Calculated properties

WGeSi [No. 8], +1% axial strain in the [010] direction; LDA; average volume per atom: 14 Å^3/atom
Hf₃ZrO₈ [No. 111], +0.5% axial strain in the [001] direction; PBE; average volume per atom: 11 Å^3/atom
CdZn₃Te₄ [No. 38], +0.8% axial strain in the [001] direction; bond-order (force field); average volume per atom: 29 Å^3/atom
Hf2ZrS6, sheet, +0.75% biaxial strain in its plane; GLLB-SC; orientationally averaged effective hole mass (harmonic average): 0.304 m0
Ti₄IrAu₃ [No. 123]; SCAN; average DOS within approximately ±0.2 eV of the Fermi level: 1.273 states/eV per atom
inverse trirutile Fe₂TeO₆, ↑↓↑↓ spin stacking of (100) planes; HSE06; net spin moment: 0.0 μB per atom
TaRuRhCo [No. 47], at a pressure of 2.5 GPa; PET-OMat-S (machine-learned potential); average volume per atom: 14 Å^3/atom
CdCl₂, two-dimensional structure; r2SCAN; ionisation energy: 8.4 eV
TiWNi₂Si₄ [No. 10], at a pressure of 2 GPa; PBEsol; average DOS within approximately ±0.2 eV of the Fermi level: 0.463 states/eV per atom
CoPd [R-3m]; PBE; average volume per atom: 13 Å^3/atom
RuCoPtSi₆ [No. 156], +2.25% [11̄00]/[0001] shear strain; PBEsol; mean NN distance: 2.344 Å; smallest first-neighbour distance of cobalt: 2.236 Å; longest Co–neighbour distance in the first coordination sphere: 2.376 Å
MnFeCoIn [No. 216]; PBE; net spin moment: 1.4 μB per atom
orthorhombic-I HfO2 [Pbca], +1.6% biaxial strain in the (100) plane, other dimensions held; PBEsol (remark: doubtful); E(ε) − E(0): 7.965 meV per atom
PdAuSn₂ [No. 164], +1.5% axial strain in the [0001] direction; PBE; average volume per atom: 22 Å^3/atom
cubic perovskite KMgF3 [Pm-3m]; GW (G0W0@LDA); calculated Eg: 11.3 eV
ScAl₃C₃ [No. 194]; BLYP; calculated smallest direct gap: 1.573 eV
MgHgS₂ [No. 160]; GLLB-SC; average electron effective mass: 0.16 m0
HfTi₃O₈ [No. 12], biaxially strained by -2% in the (100) plane; PBEsol; calculated Eg: 2.0 eV
CoCu₃ [No. 65], under biaxial strain of +3% in the (001) plane, other dimensions fixed; PBE; maximum site-projected spin moment: 1.489 μB
Pd₆TlBBi [No. 174]; r2SCAN; average volume per atom: 16 Å^3/atom
Co₃Pt₂Ni₃ [No. 115], under biaxial strain of +2% in the (001) plane, other dimensions fixed; PBEsol; average DOS within approximately ±0.2 eV of the Fermi level: 1.273 states/eV per atom; spin polarization P close to the Fermi level: -68.33 %; maximum site-projected spin moment: 1.834 μB; ⟨σ∥⟩ (tension positive): 9.332 GPa
KGeAsBr2 [P-6m2], at 1.5 GPa; PBEsol; average volume per atom: 30 Å^3/atom
YCrGe₂ [No. 63]; PET-OMat-S (machine-learned potential); formation energy: -0.3 eV/atom
LiBiF₄ [No. 166]; r2SCAN+D3(BJ) (remark: doubtful); orientationally averaged effective hole mass (harmonic average): 5.994 m0